Relaxed structures from a DFT study of these cases:
- a 2-atom Zn cluster on bare GaAs(110)
- a single Zn adatom on bare GaAs(110)
- a 3-atom Zn cluster on bare GaAs(110)
- a 4-atom Zn cluster on bare GaAs(110)
- a 5-atom Zn cluster on bare GaAs(110)
- a 6-atom Zn cluster on bare GaAs(110)

They can include metastable forms and reference structures, such as a clean host or a free molecule. Learned potentials proposed many of the starting structures, and made any amorphous part.

A slab (As30Ga30Zn5), relaxed in PBEsol with the first 24 atoms held:
65
Lattice="11.9803 0 0 0 11.2952 0 0 0 27" pbc="T T F"
As 1.997 1.584 2
As 5.99 1.584 2
As 9.984 1.584 2
As 1.997 7.231 2
As 5.99 7.231 2
As 9.984 7.231 2
Ga 0 0.396 2.671
Ga 3.993 0.396 2.671
Ga 7.987 0.396 2.671
Ga 0 6.044 2.671
Ga 3.993 6.044 2.671
Ga 7.987 6.044 2.671
Ga 1.997 2.787 4.159
Ga 5.99 2.787 4.159
Ga 9.984 2.787 4.159
As 0 4.21 4.238
As 3.993 4.21 4.238
As 7.987 4.21 4.238
Ga 1.997 8.434 4.159
Ga 5.99 8.434 4.159
Ga 9.984 8.434 4.159
As 0 9.858 4.238
As 3.993 9.858 4.238
As 7.987 9.858 4.238
Ga 11.964 0.007 6.22
As 2 1.399 6.21
As 5.974 1.432 6.248
As 9.948 1.403 6.216
Ga 0.005 5.697 6.186
Ga 4.035 5.671 6.22
As 2.024 7.085 6.225
As 9.979 7.107 6.247
Ga 8.003 5.639 6.259
As 6.023 7.112 6.266
Ga 3.994 11.258 6.265
Ga 7.948 11.265 6.264
As 0.033 4.221 8.108
Ga 2.042 2.81 8.209
As 3.992 4.295 8.21
As 11.97 9.943 8.233
Ga 10.053 2.755 8.257
Ga 5.972 2.854 8.273
As 8.029 4.21 8.279
Ga 1.887 8.399 8.305
Ga 10.012 8.462 8.327
As 3.95 9.816 8.292
As 7.975 9.875 8.315
Ga 5.96 8.383 8.412
Ga 4.113 0.416 9.788
Ga 7.896 6.08 9.844
Ga 7.962 0.474 9.856
Ga 11.854 5.705 10.037
Ga 3.97 5.648 10.301
As 10.14 1.5 10.434
As 2.059 1.575 10.375
Ga 0.106 11.247 10.354
As 5.999 1.715 10.505
As 1.864 7.116 10.458
As 9.973 7.202 10.462
As 5.89 7.178 10.586
Zn 11.303 3.59 11.189
Zn 2.814 3.73 11.415
Zn 0.483 9.09 11.423
Zn 1.204 5.157 12.665
Zn 11.783 7.224 12.904

A slab (As30Ga30Zn5), relaxed in rev-vdW-DF2 with the first 24 atoms held:
65
Lattice="11.9803 0 0 0 11.2952 0 0 0 27" pbc="T T F"
As 1.997 1.584 2
As 5.99 1.584 2
As 9.984 1.584 2
As 1.997 7.231 2
As 5.99 7.231 2
As 9.984 7.231 2
Ga 0 0.396 2.671
Ga 3.993 0.396 2.671
Ga 7.987 0.396 2.671
Ga 0 6.044 2.671
Ga 3.993 6.044 2.671
Ga 7.987 6.044 2.671
Ga 1.997 2.787 4.159
Ga 5.99 2.787 4.159
Ga 9.984 2.787 4.159
As 0 4.21 4.238
As 3.993 4.21 4.238
As 7.987 4.21 4.238
Ga 1.997 8.434 4.159
Ga 5.99 8.434 4.159
Ga 9.984 8.434 4.159
As 0 9.858 4.238
As 3.993 9.858 4.238
As 7.987 9.858 4.238
Ga 0.003 5.67 6.24
As 2.002 1.415 6.253
As 5.977 1.445 6.289
As 9.955 1.416 6.261
Ga 8.002 5.625 6.297
Ga 4.026 5.654 6.262
As 2.015 7.088 6.264
As 6.018 7.107 6.298
As 9.98 7.108 6.282
Ga 3.996 11.254 6.298
Ga 7.953 11.263 6.296
Ga 11.969 11.292 6.262
As 0.025 4.224 8.216
Ga 2.033 2.793 8.307
As 3.988 4.3 8.292
As 3.956 9.815 8.345
As 11.973 9.949 8.308
Ga 10.046 2.735 8.356
Ga 5.97 2.84 8.365
As 8.029 4.219 8.357
Ga 1.893 8.388 8.385
Ga 10.018 8.447 8.398
As 7.973 9.87 8.361
Ga 5.964 8.369 8.472
Ga 4.101 0.376 9.919
Ga 7.947 0.422 9.983
Ga 7.921 6.067 9.99
Ga 11.866 5.727 10.163
Ga 4.008 5.669 10.401
As 2.048 1.558 10.502
Ga 0.07 11.238 10.462
As 10.104 1.503 10.574
As 5.992 1.701 10.639
As 1.889 7.128 10.573
As 9.986 7.248 10.587
As 5.913 7.223 10.708
Zn 11.268 3.638 11.432
Zn 2.97 3.693 11.578
Zn 0.482 9.104 11.633
Zn 1.344 5.114 12.983
Zn 0.01 7.326 13.396

A slab (As30Ga30Zn6), relaxed in r2SCAN+rVV10 with the first 24 atoms held:
66
Lattice="11.9803 0 0 0 11.2952 0 0 0 27" pbc="T T F"
As 1.997 1.584 2
As 5.99 1.584 2
As 9.984 1.584 2
As 1.997 7.231 2
As 5.99 7.231 2
As 9.984 7.231 2
Ga 0 0.396 2.671
Ga 3.993 0.396 2.671
Ga 7.987 0.396 2.671
Ga 0 6.044 2.671
Ga 3.993 6.044 2.671
Ga 7.987 6.044 2.671
Ga 1.997 2.787 4.159
Ga 5.99 2.787 4.159
Ga 9.984 2.787 4.159
As 0 4.21 4.238
As 3.993 4.21 4.238
As 7.987 4.21 4.238
Ga 1.997 8.434 4.159
Ga 5.99 8.434 4.159
Ga 9.984 8.434 4.159
As 0 9.858 4.238
As 3.993 9.858 4.238
As 7.987 9.858 4.238
Ga 4.024 0.01 6.221
As 1.999 1.39 6.194
As 6.037 1.4 6.215
As 9.985 1.426 6.239
Ga 4.025 5.686 6.196
Ga 11.926 5.671 6.212
As 1.979 7.037 6.165
Ga 7.977 5.616 6.275
As 6.016 7.105 6.256
As 9.943 7.11 6.269
Ga 8.018 11.244 6.282
Ga 11.965 11.275 6.252
As 3.999 4.188 8.111
Ga 1.995 8.502 8.09
Ga 1.968 2.785 8.193
As 11.977 4.248 8.171
As 3.995 9.896 8.196
Ga 5.947 2.73 8.266
Ga 10.019 2.767 8.31
As 7.984 4.186 8.305
As 0.015 9.929 8.282
Ga 5.975 8.437 8.354
Ga 10.043 8.45 8.376
As 7.984 9.911 8.375
Ga 8.054 6.047 9.89
Ga 7.969 0.521 9.977
Ga 4.168 5.679 10.036
As 2.128 7.063 10.124
Ga 0.007 5.678 10.187
As 1.945 1.55 10.337
Ga 3.877 11.188 10.304
Ga 11.834 11.258 10.412
As 5.733 1.518 10.467
As 10.031 1.671 10.515
As 6.014 7.192 10.507
As 10.104 7.201 10.539
Zn 3.834 3.327 11.088
Zn 0.836 3.588 11.243
Zn 2.862 9.181 11.288
Zn 0.346 9.466 12.041
Zn 2.521 5.31 12.322
Zn 1.458 7.425 12.881

A slab (As30Ga30Zn6), relaxed in r2SCAN+rVV10 with the first 24 atoms held:
66
Lattice="11.9803 0 0 0 11.2952 0 0 0 27" pbc="T T F"
As 1.997 1.584 2
As 5.99 1.584 2
As 9.984 1.584 2
As 1.997 7.231 2
As 5.99 7.231 2
As 9.984 7.231 2
Ga 0 0.396 2.671
Ga 3.993 0.396 2.671
Ga 7.987 0.396 2.671
Ga 0 6.044 2.671
Ga 3.993 6.044 2.671
Ga 7.987 6.044 2.671
Ga 1.997 2.787 4.159
Ga 5.99 2.787 4.159
Ga 9.984 2.787 4.159
As 0 4.21 4.238
As 3.993 4.21 4.238
As 7.987 4.21 4.238
Ga 1.997 8.434 4.159
Ga 5.99 8.434 4.159
Ga 9.984 8.434 4.159
As 0 9.858 4.238
As 3.993 9.858 4.238
As 7.987 9.858 4.238
Ga 0.028 0.012 6.217
As 2.04 1.4 6.213
As 5.985 1.426 6.242
As 9.98 1.387 6.19
Ga 0.028 5.688 6.197
Ga 7.928 5.67 6.214
As 9.961 7.037 6.166
Ga 3.985 5.615 6.273
As 2.022 7.101 6.25
As 5.948 7.113 6.273
Ga 4.02 11.243 6.282
Ga 7.963 11.276 6.255
As 0.015 4.195 8.115
Ga 9.977 8.508 8.088
Ga 9.972 2.787 8.183
As 7.992 4.243 8.176
As 0.003 9.891 8.186
Ga 1.96 2.732 8.263
Ga 6.028 2.762 8.322
As 3.995 4.179 8.297
Ga 1.975 8.426 8.348
As 7.998 9.934 8.292
Ga 6.048 8.444 8.389
As 3.985 9.899 8.372
Ga 4.062 6.032 9.885
Ga 3.972 0.507 9.962
Ga 0.169 5.68 10.047
As 10.116 7.078 10.12
Ga 8.001 5.69 10.18
As 9.946 1.538 10.317
Ga 11.891 11.18 10.292
Ga 7.843 11.263 10.42
As 1.746 1.529 10.459
As 6.022 1.652 10.523
As 2.02 7.188 10.501
As 6.098 7.185 10.549
Zn 11.781 3.327 11.087
Zn 8.868 3.589 11.214
Zn 10.903 9.179 11.308
Zn 8.467 9.571 12.091
Zn 10.463 5.321 12.307
Zn 9.539 7.485 12.896

A slab (As30Ga30Zn6), relaxed in r2SCAN+rVV10 with the first 24 atoms held:
66
Lattice="11.9803 0 0 0 11.2952 0 0 0 27" pbc="T T F"
As 1.997 1.584 2
As 5.99 1.584 2
As 9.984 1.584 2
As 1.997 7.231 2
As 5.99 7.231 2
As 9.984 7.231 2
Ga 0 0.396 2.671
Ga 3.993 0.396 2.671
Ga 7.987 0.396 2.671
Ga 0 6.044 2.671
Ga 3.993 6.044 2.671
Ga 7.987 6.044 2.671
Ga 1.997 2.787 4.159
Ga 5.99 2.787 4.159
Ga 9.984 2.787 4.159
As 0 4.21 4.238
As 3.993 4.21 4.238
As 7.987 4.21 4.238
Ga 1.997 8.434 4.159
Ga 5.99 8.434 4.159
Ga 9.984 8.434 4.159
As 0 9.858 4.238
As 3.993 9.858 4.238
As 7.987 9.858 4.238
Ga 8.016 0.049 6.183
As 5.983 1.413 6.203
As 10.02 1.438 6.227
Ga 7.962 5.643 6.235
As 9.978 7.034 6.193
As 5.963 7.064 6.215
Ga 3.977 11.279 6.244
As 2.01 1.446 6.257
Ga 0.013 5.62 6.252
Ga 3.959 5.627 6.257
As 1.986 7.081 6.251
Ga 0.035 11.283 6.258
As 8.02 9.928 8.139
Ga 5.968 2.834 8.191
Ga 9.987 8.428 8.19
Ga 6.055 8.463 8.227
As 0.018 9.842 8.249
As 4.004 9.843 8.25
Ga 9.899 2.822 8.257
As 11.979 4.167 8.258
As 3.978 4.282 8.292
As 7.95 4.29 8.254
Ga 2.01 2.749 8.376
Ga 2.022 8.376 8.368
Ga 3.812 0.363 9.835
Ga 0.183 5.982 9.83
Ga 7.995 0.109 10.114
Ga 11.826 0.087 10.189
As 5.917 1.496 10.31
Ga 7.907 5.647 10.349
As 10.043 7.075 10.292
As 9.895 1.616 10.426
Ga 4.111 5.74 10.378
As 6.125 7.324 10.376
As 1.855 1.512 10.558
As 2.101 7.193 10.575
Zn 5.33 3.767 11.246
Zn 7.529 9.205 11.18
Zn 10.771 9.211 11.238
Zn 7.982 3.835 12.013
Zn 9.594 10.921 12.548
Zn 8.744 1.815 13.007

A slab (As30Ga30Zn6), relaxed in r2SCAN+rVV10 with the first 24 atoms held:
66
Lattice="11.9803 0 0 0 11.2952 0 0 0 27" pbc="T T F"
As 1.997 1.584 2
As 5.99 1.584 2
As 9.984 1.584 2
As 1.997 7.231 2
As 5.99 7.231 2
As 9.984 7.231 2
Ga 0 0.396 2.671
Ga 3.993 0.396 2.671
Ga 7.987 0.396 2.671
Ga 0 6.044 2.671
Ga 3.993 6.044 2.671
Ga 7.987 6.044 2.671
Ga 1.997 2.787 4.159
Ga 5.99 2.787 4.159
Ga 9.984 2.787 4.159
As 0 4.21 4.238
As 3.993 4.21 4.238
As 7.987 4.21 4.238
Ga 1.997 8.434 4.159
Ga 5.99 8.434 4.159
Ga 9.984 8.434 4.159
As 0 9.858 4.238
As 3.993 9.858 4.238
As 7.987 9.858 4.238
Ga 4.001 0.009 6.238
Ga 11.978 0.008 6.227
As 1.994 1.432 6.232
As 9.975 1.431 6.21
Ga 7.958 5.624 6.25
Ga 0.007 5.658 6.219
As 2.019 7.041 6.195
As 5.995 7.088 6.241
As 9.97 7.051 6.207
Ga 7.975 11.292 6.249
As 5.994 1.437 6.257
Ga 4.028 5.61 6.257
Ga 1.928 2.869 8.237
Ga 10.02 2.883 8.186
As 11.973 4.356 8.249
Ga 1.987 8.392 8.222
Ga 9.95 8.443 8.218
As 11.979 9.84 8.198
As 3.976 9.86 8.211
As 4.038 4.13 8.252
As 7.939 4.205 8.274
Ga 6.017 8.503 8.275
As 8.013 9.947 8.276
Ga 6.016 2.616 8.444
Ga 4.042 5.983 9.77
Ga 7.898 6.077 9.81
Ga 0.006 0.309 9.854
Ga 4.012 0.058 10.185
As 10.031 1.671 10.288
Ga 8.066 0.072 10.376
As 2.022 1.577 10.391
As 1.969 7.07 10.352
As 9.951 7.213 10.375
Ga 11.831 5.515 10.488
As 5.926 7.289 10.467
As 6.009 1.428 10.615
Zn 3.025 9.124 11.177
Zn 9.397 9.485 11.351
Zn 11.495 3.363 11.679
Zn 11.62 10.529 12.186
Zn 2.176 11.07 12.436
Zn 0.663 1.668 12.943

A slab (As30Ga30Zn6), relaxed in r2SCAN+rVV10 with the first 24 atoms held:
66
Lattice="11.9803 0 0 0 11.2952 0 0 0 27" pbc="T T F"
As 1.997 1.584 2
As 5.99 1.584 2
As 9.984 1.584 2
As 1.997 7.231 2
As 5.99 7.231 2
As 9.984 7.231 2
Ga 0 0.396 2.671
Ga 3.993 0.396 2.671
Ga 7.987 0.396 2.671
Ga 0 6.044 2.671
Ga 3.993 6.044 2.671
Ga 7.987 6.044 2.671
Ga 1.997 2.787 4.159
Ga 5.99 2.787 4.159
Ga 9.984 2.787 4.159
As 0 4.21 4.238
As 3.993 4.21 4.238
As 7.987 4.21 4.238
Ga 1.997 8.434 4.159
Ga 5.99 8.434 4.159
Ga 9.984 8.434 4.159
As 0 9.858 4.238
As 3.993 9.858 4.238
As 7.987 9.858 4.238
As 2.012 1.372 6.166
As 9.968 1.427 6.224
Ga 7.97 5.639 6.246
Ga 11.969 5.679 6.199
As 2.009 7.07 6.215
As 9.959 7.075 6.233
Ga 4.036 11.284 6.234
Ga 11.956 11.293 6.226
As 6.009 1.445 6.253
Ga 4.007 5.629 6.273
As 5.984 7.086 6.251
Ga 7.986 11.264 6.267
As 0.034 4.233 8.143
Ga 2.001 2.758 8.151
Ga 10.016 2.833 8.24
Ga 1.933 8.523 8.186
As 4.001 9.867 8.245
As 11.924 9.911 8.21
Ga 5.966 2.849 8.301
As 7.998 4.239 8.271
As 3.961 4.257 8.305
Ga 10.043 8.366 8.336
As 8.002 9.821 8.289
Ga 5.979 8.387 8.363
Ga 4.066 0.403 9.82
Ga 7.87 0.381 9.833
Ga 8.001 6.059 9.896
Ga 0.143 5.721 10.076
As 1.883 1.355 10.213
Ga 3.993 5.827 10.249
As 9.993 1.469 10.303
As 1.957 7.361 10.345
Ga 11.882 11.132 10.353
As 5.971 1.667 10.514
As 10.107 7.112 10.508
As 5.995 7.231 10.541
Zn 1.387 3.535 11.047
Zn 0.01 9.3 11.908
Zn 10.592 3.078 12.043
Zn 2.385 5.475 12.155
Zn 0.045 4.832 12.793
Zn 0.527 7.253 12.931

A slab (As30Ga30Zn6), relaxed in PBEsol with the first 24 atoms held:
66
Lattice="11.9803 0 0 0 11.2952 0 0 0 27" pbc="T T F"
As 1.997 1.584 2
As 5.99 1.584 2
As 9.984 1.584 2
As 1.997 7.231 2
As 5.99 7.231 2
As 9.984 7.231 2
Ga 0 0.396 2.671
Ga 3.993 0.396 2.671
Ga 7.987 0.396 2.671
Ga 0 6.044 2.671
Ga 3.993 6.044 2.671
Ga 7.987 6.044 2.671
Ga 1.997 2.787 4.159
Ga 5.99 2.787 4.159
Ga 9.984 2.787 4.159
As 0 4.21 4.238
As 3.993 4.21 4.238
As 7.987 4.21 4.238
Ga 1.997 8.434 4.159
Ga 5.99 8.434 4.159
Ga 9.984 8.434 4.159
As 0 9.858 4.238
As 3.993 9.858 4.238
As 7.987 9.858 4.238
Ga 0.029 0.02 6.218
As 2.046 1.405 6.219
As 5.985 1.433 6.247
As 9.978 1.395 6.198
Ga 0.033 5.696 6.196
Ga 7.926 5.675 6.215
As 9.962 7.04 6.167
Ga 3.984 5.615 6.279
As 2.028 7.112 6.258
As 5.944 7.12 6.279
Ga 4.023 11.242 6.288
Ga 7.964 11.279 6.252
As 0.011 4.19 8.113
Ga 9.974 8.507 8.098
Ga 9.961 2.789 8.205
As 7.987 4.259 8.191
As 0.006 9.893 8.192
Ga 1.96 2.728 8.283
Ga 6.029 2.767 8.328
As 3.994 4.185 8.311
As 7.994 9.937 8.294
Ga 1.981 8.43 8.366
Ga 6.042 8.446 8.398
As 3.988 9.915 8.391
Ga 4.053 6.059 9.889
Ga 3.98 0.546 9.975
Ga 0.167 5.682 10.04
As 10.107 7.075 10.13
Ga 7.983 5.704 10.2
As 9.938 1.532 10.34
Ga 11.892 11.202 10.281
Ga 7.838 11.266 10.414
As 1.735 1.553 10.494
As 6.048 1.687 10.547
As 2.003 7.204 10.527
As 6.093 7.216 10.575
Zn 11.748 3.341 11.068
Zn 8.853 3.598 11.217
Zn 10.902 9.188 11.28
Zn 8.458 9.541 12.052
Zn 10.448 5.312 12.309
Zn 9.53 7.479 12.88

A slab (As30Ga30Zn6), relaxed in rev-vdW-DF2 with the first 24 atoms held:
66
Lattice="11.9803 0 0 0 11.2952 0 0 0 27" pbc="T T F"
As 1.997 1.584 2
As 5.99 1.584 2
As 9.984 1.584 2
As 1.997 7.231 2
As 5.99 7.231 2
As 9.984 7.231 2
Ga 0 0.396 2.671
Ga 3.993 0.396 2.671
Ga 7.987 0.396 2.671
Ga 0 6.044 2.671
Ga 3.993 6.044 2.671
Ga 7.987 6.044 2.671
Ga 1.997 2.787 4.159
Ga 5.99 2.787 4.159
Ga 9.984 2.787 4.159
As 0 4.21 4.238
As 3.993 4.21 4.238
As 7.987 4.21 4.238
Ga 1.997 8.434 4.159
Ga 5.99 8.434 4.159
Ga 9.984 8.434 4.159
As 0 9.858 4.238
As 3.993 9.858 4.238
As 7.987 9.858 4.238
As 9.982 1.411 6.246
Ga 0.037 5.67 6.244
Ga 7.934 5.668 6.246
As 9.973 7.047 6.21
Ga 0.023 0.001 6.265
As 2.035 1.418 6.268
As 5.984 1.435 6.283
Ga 3.984 5.606 6.315
As 2.026 7.117 6.299
As 5.948 7.121 6.309
Ga 4.014 11.239 6.32
Ga 7.972 11.272 6.288
As 0.005 4.208 8.214
As 7.988 4.261 8.246
Ga 9.982 8.46 8.208
Ga 9.965 2.776 8.307
As -0.001 9.897 8.284
Ga 1.952 2.72 8.379
Ga 6.03 2.759 8.398
As 3.99 4.19 8.381
Ga 1.976 8.418 8.448
As 3.995 9.909 8.443
As 8.005 9.925 8.352
Ga 6.041 8.434 8.459
Ga 4.031 6.038 10.022
Ga 4 0.496 10.104
Ga 0.159 5.683 10.184
Ga 7.927 5.689 10.281
As 10.074 7.056 10.307
Ga 11.914 11.214 10.406
As 9.947 1.559 10.485
Ga 7.891 11.274 10.47
As 1.785 1.554 10.632
As 6.078 1.683 10.657
As 1.996 7.231 10.667
As 6.07 7.242 10.685
Zn 11.798 3.388 11.332
Zn 8.585 3.528 11.41
Zn 10.923 9.185 11.426
Zn 8.279 9.503 12.192
Zn 10.297 5.207 12.631
Zn 9.285 7.429 13.155
